DFT results

1. rhombohedral Cd3 O12 Sn3 W1 (space group #146), neutral cadmium-on-tin antisite, 38-atom cell: AM05 (remark: doubtful: the moment doesn't fit the electron count, so bands are partly filled on this k-mesh) net spin magnetic moment per cell 1.276 μB, maximum atom-resolved spin moment 0.236 μB
2. double perovskite Ca2FeSbO6, neutral antimony-on-iron antisite, 40-atom cell: r2SCAN (remark: not the ground state) net spin magnetic moment per cell 13 μB, maximum atom-resolved spin moment 3.730 μB